First-principles data

ordered AlAs₀.₅Sb₀.₅ in No. 156, (112̄0) facet, 4.2 Å film by DFT-r2SCAN → calculated smallest direct gap 2.134 eV
ScZrP₂ in No. 166, (112̄0) facet, 3.7 Å film by DFT-HSE06 → calculated band gap 0.00 eV
Sc₆Sn₂O in No. 164 by DFT-HSE06 → calculated band gap 0.00 eV
Y₂Sc₂GaN₅ in No. 160 by DFT-r2SCAN → lattice constant a 3.277 Å, lattice constant c 39.49 Å
TiTaMo₄ in No. 65, neutral Mo vacancy (V(Mo)) (site 2 of 2), 36-atom cell by DFT-PBEsol → density of states within about 0.4 eV of the Fermi level 0.725 states/eV per atom
Y₃Ag₂Si₄ in No. 12 by DFT-r2SCAN → lattice constant a 10.75 Å, lattice constant b 4.227 Å, lattice constant c 8.218 Å
CaZrP in No. 129, (100) facet, 10.3 Å film by DFT (LDA) → density of states within about 0.2 eV of the Fermi level 0.645 states/eV per atom
Ba₂Mg₃Al in No. 166, Pb substitutional on Al (Pb(Al)), 1 in 4 by SCAN (remark: doubtful: it includes the strain energy of another functional's geometry) → substitution energy -1.34 eV
YCu2As2 in P-3m1, neutral Y vacancy, 30-atom cell, from the pure elements by DFT-r2SCAN → formation energy 5.24 eV
ordered Si₀.₅Ge₀.₅ in No. 186, neutral Si vacancy (V(Si)) (site 2 of 3), 36-atom cell by DFT-PBEsol (remark: doubtful) → net spin moment of the cell 0.219 μB, largest spin moment on one atom 0.018 μB
half-Heusler ZrRhSb, Pb substitutional on Sb (Pb(Sb)), 12.5% Pb by DFT-HSE06 → calculated gap between filled and empty levels 0.000 eV
Pd₁₃Cu₃ in No. 38 by DFT-r2SCAN → lattice constant a 7.679 Å, lattice constant b 7.728 Å, lattice constant c 7.739 Å
TiSiC₂ in No. 115 by SOGGA → shear modulus (Hill average) 53.05 GPa, Young's modulus (Hill average) 145.8 GPa, elastic constant C11 360.4 GPa, elastic constant C12 70.09 GPa
Na2PtS2 in Immm by HISS+SOC → calculated smallest direct gap 3.190 eV, hole mass (harmonic mean over directions) 1.050 m_e
MgHgZn₂S₄ in No. 8 by r2SCAN+D4 → hole mass (harmonic mean over directions) 0.635 m_e
Ta₂MoCo in No. 123 by PBEsol+DMFT → largest lasting moment of a d shell in the paramagnet 0.458 μB, largest instantaneous moment of a d shell 1.682 μB, mass enhancement of the quasiparticles 1.423
Ru₇CuAl₆ in No. 123, Ge substitutional on Al (Ge(Al)) (site 2 of 3), 16.7% Ge by DFT-HSE06 → density of states within about 0.4 eV of the Fermi level 0.600 states/eV per atom
YHfIr2 in P4/mmm, Ti substituting for Hf, 1 in 8 by DFT-r2SCAN → density of states within about 0.4 eV of the Fermi level 0.598 states/eV per atom
Sr₂Hf₃S₈ in No. 12, Se substitutional on S (Se(S)) (site 2 of 3), 1 in 16 by OFR2 (remark: doubtful: it includes the strain energy of another functional's geometry) → substitution energy 0.44 eV
Ag in Fm-3m, Ru substituting for Ag, 1 in 27 by DFT-PBEsol (remark: doubtful) → density of states within about 0.4 eV of the Fermi level 0.375 states/eV per atom
RuIr₇ in No. 225, neutral Ir vacancy (V(Ir)) (next to 12 Ir), 32-atom cell by DFT-r2SCAN → density of states within about 0.4 eV of the Fermi level 0.932 states/eV per atom
Ac₄CoCl₅ in No. 71, (100) facet, 8.0 Å film by r2SCAN+rVV10 → surface energy 0.71 J/m²
Fe₄Pt₅Pd in No. 123, Ni substitutional on Fe (Ni(Fe)) (site 2 of 2), 25% Ni by vdW-DF-cx → density of states within about 0.4 eV of the Fermi level 1.071 states/eV per atom, spin polarisation near the Fermi level -24.53 %, net spin moment of the cell 11.34 μB, largest spin moment on one atom 3.006 μB
MgCrO₃ in No. 148, (0001) facet, 9.1 Å film by HSEsol (remark: doubtful: it includes the strain energy of another functional's geometry) → surface energy 0.57 J/m²